formula  case  functional  remark  result
amorphous SiO2 terminated with free OH groups at 1.4 per nm²  etch step (*O)SiF3 + HF(g) + HF(g) → *OH + HF(g) + SiF4(g) (HF breaking the last Si-O back bond, with a second HF as the proton's relay; once the site has reacted with 2 HF), at the Si that starts bonded to F at 1.56, F at 1.57, F at 1.58 and O at 1.59 Å, whose 1.59 Å bond breaks, 1.45 nm² cell  transition-state theory on HSE06-D3(BJ)//r²SCAN+rVV10 with a ωB97M-V cluster correction  r2SCAN+rVV10 missed its lab check on barriers; a higher saddle may lie on the way; one patch of a glass that a learned potential made; one site of one small amorphous model; the products lie above the transition state; the surface is metastable, as it has a lower form  log10 of the rate constant of crossing the barrier in s⁻¹ (from the adsorbed state, 25 °C) -6.5; log10 of the rate constant of crossing the barrier in s⁻¹ (from the adsorbed state, 250 °C) 1.2; log10 of the rate constant of crossing the barrier in s⁻¹ (from the adsorbed state, 600 °C) 5.3
hydrogen-passivated silicon (110) surface outside the reaction site  reaction SiCl4(g) → SiCl3* + Cl* (dissociative adsorption) at two top atoms that face each other across a trough (bare Si and bare Si), 1.25 nm² cell  transition-state theory on rev-vdW-DF2//r²SCAN+rVV10  r2SCAN+rVV10 missed its lab check on barriers  log10 of the rate constant of crossing the barrier in s⁻¹ (from the adsorbed state, 800 °C) 10.7
H-covered AlN(0001)-2×2 with N adatoms  reaction B(C2H5)3(g) + H* → B(C2H5)2* + C2H6(g) (exchange with a surface group; the molecule's C atom bonds to the surface group's H atom, and the rest of the molecule stays on the surface) at a surface N adatom, 1.00 nm² cell  transition-state theory on r²SCAN+rVV10  not checked against measurements; a higher saddle may lie on the way  log10 of the rate constant of crossing the barrier in s⁻¹ (from an intermediate, 1100 °C) 9.5; log10 of the rate constant of crossing the barrier in s⁻¹ (from an intermediate, 1350 °C) 10.2; log10 of the rate constant of crossing the barrier in s⁻¹ (from an intermediate, 1600 °C) 10.7
β-Si3N4(0001) with 6.0 NH2 and 6.0 NH per nm²  etch step (*N)2(*NH)SiH + H2O(g) → (*N)2SiH(OH)···*NH2 (H2O adding across the Si-N back bond (to *NH)), 1.50 nm² cell  transition-state theory on r²SCAN+rVV10  this method missed its lab check on barriers  log10 of the rate constant of crossing the barrier in s⁻¹ (from the adsorbed state, 25 °C) -14.9; log10 of the rate constant of crossing the barrier in s⁻¹ (from the adsorbed state, 250 °C) -3.1; log10 of the rate constant of crossing the barrier in s⁻¹ (from the adsorbed state, 600 °C) 3.1
Si0.5Ge0.5(100)-(2×1):H surface (one H per dimer atom)  reaction Si-H* + InMe3 → Si-InMe2* + CH4 (ligand exchange on a hydrogen-ended surface), 1.22 nm² cell  transition-state theory on rev-vdW-DF2//r²SCAN+rVV10  not checked against measurements; one random arrangement of the alloy  log10 of the rate constant of crossing the barrier in s⁻¹ (from the adsorbed state, 300 °C) 3.8; log10 of the rate constant of crossing the barrier in s⁻¹ (from the adsorbed state, 400 °C) 5.1
H/Ge(111) at a coverage of one H on every top-layer Ge atom  etch step (*Ge)GeF3 + HF(g) + HF(g) → *GeH + GeF4(g) + HF(g) (HF breaking the last Ge-Ge back bond, with a second HF as the proton's relay; once the site has reacted with 2 HF), 1.25 nm² cell  transition-state theory on HSE06-D3(BJ)//r²SCAN+rVV10 with a ωB97M-V cluster correction  r2SCAN+rVV10 missed its lab check on barriers; other bonds change too  log10 of the rate constant of crossing the barrier in s⁻¹ (from the adsorbed state, 25 °C) -27.5; log10 of the rate constant of crossing the barrier in s⁻¹ (from the adsorbed state, 250 °C) -11.0; log10 of the rate constant of crossing the barrier in s⁻¹ (from the adsorbed state, 600 °C) -2.2
hexagonal wurtzite ZnO(0001) surface hydroxylated with 5.6 bridge-bonded OH per nm²  reaction O-H* + AlMe2(OiPr) → O-AlMe(OiPr)* + CH4 (first ligand exchange), 1.08 nm² cell  transition-state theory on RPBE//r²SCAN+rVV10  r2SCAN+rVV10 missed its lab check on barriers; the polar slab has an unscreened field; this method's largest rise lies between other states  log10 of the rate constant of crossing the barrier in s⁻¹ (from an intermediate, 100 °C) 0.1; log10 of the rate constant of crossing the barrier in s⁻¹ (from an intermediate, 200 °C) 2.8; log10 of the rate constant of crossing the barrier in s⁻¹ (from an intermediate, 300 °C) 4.5; log10 of the rate constant of crossing the barrier in s⁻¹ (from an intermediate, 400 °C) 5.7
hydroxylated Al2O3(0001) of the α phase, with 15.3 bridging OH groups per nm²  reaction O-H* + InMe2(dmp) → O-InMe(dmp)* + CH4 (first ligand exchange; dmp = 3-dimethylaminopropyl), 1.37 nm² cell  transition-state theory on HSE06-D3(BJ)//r²SCAN+rVV10  r2SCAN+rVV10 missed its lab check on barriers  log10 of the rate constant of crossing the barrier in s⁻¹ (from the adsorbed state, 100 °C) -0.8; log10 of the rate constant of crossing the barrier in s⁻¹ (from the adsorbed state, 200 °C) 2.0; log10 of the rate constant of crossing the barrier in s⁻¹ (from the adsorbed state, 300 °C) 3.8; log10 of the rate constant of crossing the barrier in s⁻¹ (from the adsorbed state, 400 °C) 5.1
clean InN(0001)-2×2 with In adatoms  reaction GeH4(g) → GeH3* + H* (dissociative adsorption; GeH3 goes to the In rest atom and H to the In adatom) at an adatom and the nearest rest atom (bare In and bare In), 1.30 nm² cell  transition-state theory on rev-vdW-DF2//r²SCAN+rVV10  r2SCAN+rVV10 missed its lab check on barriers; its electronic state is in doubt; the path was followed in a higher electronic state; the surface has already gained unpaired spins  log10 of the rate constant of crossing the barrier in s⁻¹ (from the adsorbed state, 400 °C) 8.2; log10 of the rate constant of crossing the barrier in s⁻¹ (from the adsorbed state, 550 °C) 8.8; log10 of the rate constant of crossing the barrier in s⁻¹ (from the adsorbed state, 700 °C) 9.3
hydroxylated rutile SnO2(110), with 4.7 terminal OH and 4.7 bridging OH per nm²  reaction O-H* + O-SnI3* → (O)2SnI2* + HI (later ligand exchange; following O-H* + SnI4 → O-SnI3* + HI; the grafted Sn is bonded to one O and one OH of the surface), 1.29 nm² cell  transition-state theory on RPBE//r²SCAN+rVV10  r2SCAN+rVV10 missed its lab check on barriers; a lower path may exist; sensitive to the slab's thickness; the saddle may be that of another motion  log10 of the rate constant of crossing the barrier in s⁻¹ (100 °C) -0.8; log10 of the rate constant of crossing the barrier in s⁻¹ (200 °C) 2.1; log10 of the rate constant of crossing the barrier in s⁻¹ (300 °C) 4.1; log10 of the rate constant of crossing the barrier in s⁻¹ (400 °C) 5.5
hydroxylated monoclinic HfO2(001), with 7.6 bridging OH per nm²  reaction O-H* + AlCl3 → O-AlCl2* + HCl (first ligand exchange), 1.06 nm² cell  transition-state theory on HSE06-D3(BJ)//r²SCAN+rVV10  r2SCAN+rVV10 missed its lab check on barriers  log10 of the rate constant of crossing the barrier in s⁻¹ (from the adsorbed state, 100 °C) 0.7; log10 of the rate constant of crossing the barrier in s⁻¹ (from the adsorbed state, 200 °C) 3.2; log10 of the rate constant of crossing the barrier in s⁻¹ (from the adsorbed state, 300 °C) 4.9; log10 of the rate constant of crossing the barrier in s⁻¹ (from the adsorbed state, 400 °C) 6.0
Ni(111) with 1.2 Cl/nm² on the terrace  etch step *Ni + *Cl → NiCl(g) (the Ni is an adatom, and takes Cl from the terrace), 0.83 nm² cell  transition-state theory on RPBE//r²SCAN+rVV10  not checked against measurements; a higher saddle may lie on the way; the products lie above the transition state  log10 of the rate constant of crossing the barrier in s⁻¹ (25 °C) 9.0; log10 of the rate constant of crossing the barrier in s⁻¹ (250 °C) 10.6; log10 of the rate constant of crossing the barrier in s⁻¹ (600 °C) 11.4
otherwise clean Al0.5Ga0.5N(10-10)  reaction CH3* + H* → CH4(g) (recombinative desorption) at two bonded surface atoms (Ga-CH3 and N-H), 1.27 nm² cell  transition-state theory on ωB97M-V//r²SCAN+rVV10  r2SCAN+rVV10 missed its lab check on barriers; one random arrangement of the alloy  log10 of the rate constant of crossing the barrier in s⁻¹ (700 °C) 0.4; log10 of the rate constant of crossing the barrier in s⁻¹ (900 °C) 2.6; log10 of the rate constant of crossing the barrier in s⁻¹ (1100 °C) 4.1
hydroxylated anatase TiO2(001), with 4.7 terminal OH per nm²  reaction O-H* + TiCp(NMe2)3 → O-Ti(NMe2)3* + CpH (first ligand exchange), 1.28 nm² cell  transition-state theory on HSE06-D3(BJ)//r²SCAN+rVV10  r2SCAN+rVV10 missed its lab check on barriers; a barrierless path may exist; a lower path may exist; charge probably enters the slab's conduction band, so it's sensitive to the k-mesh and method  log10 of the rate constant of crossing the barrier in s⁻¹ (from the adsorbed state, 100 °C) 0.4; log10 of the rate constant of crossing the barrier in s⁻¹ (from the adsorbed state, 200 °C) 3.1; log10 of the rate constant of crossing the barrier in s⁻¹ (from the adsorbed state, 300 °C) 4.9; log10 of the rate constant of crossing the barrier in s⁻¹ (from the adsorbed state, 400 °C) 6.1
AlAs (110) surface, otherwise clean  reaction In(CH3)2* → InCH3* + CH3* (decomposition of an adsorbed fragment; the group's CH3 moves to a surface Al atom that is three or more bonds from its site, and its In atom bonds to a surface As atom that is two bonds from its site) at two bonded surface atoms (Al-CH3 and As-In(CH3)2), 1.36 nm² cell  transition-state theory on RPBE//r²SCAN+rVV10  r2SCAN+rVV10 missed its lab check on barriers  log10 of the rate constant of crossing the barrier in s⁻¹ (400 °C) 10.3; log10 of the rate constant of crossing the barrier in s⁻¹ (550 °C) 10.7; log10 of the rate constant of crossing the barrier in s⁻¹ (700 °C) 10.9
H-covered Ge(001)-2×1  reaction H* + H* → H2(g) (recombinative desorption) at facing atoms of two dimer rows (Ge-H and Sn-H), 2.56 nm² cell  transition-state theory on rev-vdW-DF2//r²SCAN+rVV10  r2SCAN+rVV10 missed its lab check on barriers  log10 of the rate constant of crossing the barrier in s⁻¹ (300 °C) 2.4; log10 of the rate constant of crossing the barrier in s⁻¹ (400 °C) 4.1; log10 of the rate constant of crossing the barrier in s⁻¹ (500 °C) 5.3
(100)-oriented NiO with a clean surface  etch step *OH + *OH → *O + H2O(g) (H2O forming from OH and a neighbouring OH; once the site has reacted with 2 HBr), 1.38 nm² cell  transition-state theory on HSE06-D3(BJ)//r²SCAN+rVV10  not checked against measurements; no Hubbard U; the initial surface may have a lower form  log10 of the rate constant of crossing the barrier in s⁻¹ (25 °C) -18.0; log10 of the rate constant of crossing the barrier in s⁻¹ (250 °C) -4.6; log10 of the rate constant of crossing the barrier in s⁻¹ (600 °C) 2.5
LaF3 (0001)  ligand transfer F* + HfCl4 → Cl* + HfFCl3, which hands Cl to a top La atom (originally bonded to 9 F), 1.33 nm² cell  transition-state theory on rev-vdW-DF2//r²SCAN+rVV10  r2SCAN+rVV10 missed its lab check on barriers; a higher saddle may lie on the way; a lower path may exist; the products lie above the transition state  log10 of the rate constant of crossing the barrier in s⁻¹ (from the adsorbed state, 150 °C) 7.1; log10 of the rate constant of crossing the barrier in s⁻¹ (from the adsorbed state, 250 °C) 8.2; log10 of the rate constant of crossing the barrier in s⁻¹ (from the adsorbed state, 350 °C) 8.9